Computed values

- Ni5AuAg2 (Fmm2): HISS (remark: doubtful: the cells may be in different spin or electronic states, so their differences needn't come from the stated change) E_mix (ref. Au3Ag and Ni3Ag, both Pmm2) -94.26 meV atom⁻¹